Calculated properties

RbSbSeTe (space group R3m) by HSE => electron effective mass 0.17 mₑ
Ba2SrCdTe4 (space group Imma), Imma order with 62% unlike pairs by GGA-PBEsol => atomic volume 37 Å3/atom